DFT results

rhombohedral La2SI2 in R-3m was studied in r2SCAN+rVV10, where its wavelength at the reflectance minimum equals 510 nm and its reflectivity at the dip equals 10 %.